Compound & Symmetry & Case & Method & Mean separation of the defect's carbon atom from 4 neighbouring zinc atoms [Å] \\
\hline
wurtzite ZnO & P63mc & C on O's site, charge -1, Cs symmetry & RPBE at r²SCAN's lattice & 1.938 \\